DFT results

Task: estimate the DFT-r2SCAN result for the C49 ZrSi2(001) / 7 atomic planes of N-terminated rock-salt TiN(111) / C49 ZrSi2(001) junction (layers named in order from the bottom, domain matching 4:15:4 in surface cells, strain within 3.8%, close-packed rows offset in azimuth by 5° then 5° relative to the preceding layer) (remark: this method missed its lab check; an idealized interface; a lower structure may exist).
Answer: W_ad between TiN and the overlying ZrSi₂ 2.76 J m-2

Q: What does DFT-PBEsol give for the Ir/TiC/Ir via interface, fcc Ir(111) on both sides, with 4 atomic planes of rock-salt TiC(001) (bottom-up layer order, 16:11:16 surface meshes in the common cell, largest strain 1.3%, in-plane misorientation of close-packed rows 4° between layers 1 and 2 and 4° between layers 2 and 3, twinned electrodes) (remark: the same calculation in r2SCAN missed its lab check; an idealized interface; a lower structure may exist)?
A: The work of adhesion per unit area of the upper Ir to the TiC is 3.23 J m-2.

Task: estimate the RPBE result for the coincidence interface of RhAl(110) with O-terminated α-quartz SiO2(0001) (10:6 surface unit cells, twist angle 0°, in-plane strain in SiO₂ of 0.9% and -1.1%) (remark: the same calculation in r2SCAN missed its lab check; an idealized interface; a lower structure may exist; the partner has distorted; the bare oxygen-rich face may have a lower form).
Answer: work of adhesion 3.91 J m-2 and W_sep, each face keeping its interfacial atoms 4.15 J m-2

Q: What does RPBE give for the coincidence interface of C54 TiSi2(001) with bcc Ta(110) (matched at 6:15 surface cells, rotated by 10.7°, Ta strained by 1.6% and 0.2%, with a the shortest axis and c the longest) (remark: the same calculation in r2SCAN missed its lab check; an idealized interface)?
A: The work of adhesion is 3.39 J m-2 and the W_sep, each face keeping its interfacial atoms is 3.40 J m-2.

Q: What does DFT-PBEsol give for the bcc Mo(110) / 15 atomic planes of N-terminated rock-salt TiN(111) / bcc Mo(110) junction (listed from the bottom up, matched at 10:9:10 surface cells, strained by up to 0.9%, close-packed rows parallel) (remark: the same calculation in r2SCAN missed its lab check; an idealized interface)?
A: The work of adhesion per unit area of the upper Mo to the TiN is 5.56 J m-2.

Task: estimate the RPBE+D4 result for Cu(111) under a methylated silica monolayer that faces it with 2 methyl groups and 2 hydroxyl groups per Si8O12 cell (low-k dielectric model) (remark: not checked against measurements; an idealized interface; its dispersion energy is unsure).
Answer: work of adhesion 0.273 J m-2

Q: What does RPBE give for the hcp Ru(0001) / 7 atomic planes of N-terminated rock-salt TiN(111) / CsCl-type RuAl(110) junction (layers named in order from the bottom, domain matching 12:10:6 in surface cells, strain within 3.8%, close-packed rows offset in azimuth by 27° then 21° relative to the preceding layer) (remark: the same calculation in r2SCAN missed its lab check; an idealized interface)?
A: The adhesion work at the interface of the bottom Ru with TiN is 1.93 J m-2 and the W_ad between TiN and the overlying RuAl is 2.00 J m-2.

Q: What does DFT-r2SCAN give for two MnP-type NiSi(010) crystals separated by 7 atomic planes of rock-salt TiN(111) with Ti termination (layers named in order from the bottom, domain matching 4:15:4 in surface cells, strain within 3.7%, close-packed rows offset in azimuth by 5° then 5° relative to the preceding layer) (remark: this method missed its lab check; an idealized interface)?
A: The W_ad between TiN and the overlying NiSi is 4.21 J m-2.

Q: What does DFT-r2SCAN give for the fcc Rh(111) / L12 Al3Sc(111) junction (bottom-up sequence, lattice matching 13:3 (surface cells), largest strain 1.7%, in-plane rotation of close-packed rows 16° per successive crystal) (remark: this method missed its lab check; an idealized interface; it has moments that may be an artifact)?
A: The work of adhesion between bottom Rh and top Al₃Sc is 4.15 J m-2.

Q: What does RPBE give for the hcp Ru(0001) / P-3m1 Pt2Al3(11-20) junction (ordered bottom → top, 12:2 lateral supercell, strained ≤2.1%, close-packed directions in parallel) (remark: the same calculation in r2SCAN missed its lab check; an idealized interface)?
A: The work of adhesion between bottom Ru and top Pt₂Al₃ is 2.89 J m-2.

Q: What does DFT-PBEsol give for the contact between the (111) face of face-centered cubic copper and the (010) face of Al₈Mo₃ in space group C2/m (bottom-up sequence, lattice matching 16:1 (surface cells), largest strain 2.9%, in-plane rotation of close-packed rows 1° per successive crystal) (remark: the same calculation in r2SCAN missed its lab check; an idealized interface)?
A: The work of adhesion between bottom Cu and top Al₈Mo₃ is 3.17 J m-2.

Task: estimate the DFT-PBEsol result for the fcc Ir(111) / 4 atomic planes of Mo2N (fcc metal with ordered N in half of its octahedral holes)(001) / fcc Ir(111) junction (listed from the bottom up, matched at 17:6:17 surface cells, strained by up to 2.1%, each crystal's close-packed rows turned from the last one's by 4° then 4°, the two leads aligned) (remark: the same calculation in r2SCAN missed its lab check; an idealized interface; a layer is distorted or partly rebuilt; a lower structure may exist).
Answer: work of adhesion per unit area of the upper Ir to the Mo₂N 4.35 J m-2

Task: estimate the DFT-PBEsol result for the W-terminated WC-type WC(0001) / fcc Cu(111) junction (bottom-up sequence, lattice matching 3:4 (surface cells), largest strain 0.1%, in-plane rotation of close-packed rows 30° per successive crystal) (remark: the same calculation in r2SCAN missed its lab check; an idealized interface).
Answer: Cu-on-WC work of adhesion 3.69 J m-2

Q: What does RPBE give for the coincidence interface of RuAl(110) with Ti-terminated TiN(111) (matched at 13:21 surface cells, rotated by 11.3°, TiN strained by 1.7% and -1.2%) (remark: the same calculation in r2SCAN missed its lab check; an idealized interface)?
A: The work of adhesion is 4.02 J m-2.

Task: estimate the DFT-PBEsol result for the Si-terminated fluorite CoSi2(111) / C54 TiSi2(001) junction (bottom-to-top sequence, commensurate at 7:4 surface unit cells, largest strain 2.3%, close-packed rows of consecutive crystals misoriented by 10°, indexed with a < b < c) (remark: the same calculation in r2SCAN missed its lab check; an idealized interface).
Answer: work of adhesion W_ad of the CoSi₂ (lower)/TiSi₂ (upper) interface 2.63 J m-2

Q: What does RPBE give for the fcc Rh(111) / 7 atomic planes of Ta-terminated WC-type TaN(0001) / fcc Rh(111) junction (listed from the bottom up, matched at 16:13:16 surface cells, strained by up to 1%, each crystal's close-packed rows turned from the last one's by 14° then 14°, the two leads twinned) (remark: the same calculation in r2SCAN missed its lab check; an idealized interface)?
A: The work of adhesion per unit area of the upper Rh to the TaN is 4.97 J m-2.